Calculated properties

Crystal, Symmetry, Method, Result
RhCaSi, P2_1/c, r2SCAN meta-GGA, ρ × λ (worst axis) 58.4 ×10⁻¹⁶ Ω m²
ZnCd2AsI3, Pm, r2SCAN+rVV10 shifted to the HSE06 gap, calculated onset–gap separation (E_onset − E_gap) 0.13 eV; direct absorption onset at α = 10 μm⁻¹ 3.15 eV; direct absorption coefficient at 589 nm 1.3 per μm; ideal solar cell efficiency for a 0.5 μm thick absorber with direct absorption only 20.9 %
MnRa2As2, Ibam, r2SCAN+rVV10, m_e* 0.46 m_0
NiCa2TeO6, P2_1/c, r2SCAN+U, conduction-band effective mass along b 0.50 m_0; m_e* at 2° from c 0.60 m_0; CB effective mass m_e* at 2° from the a* direction 0.61 m_0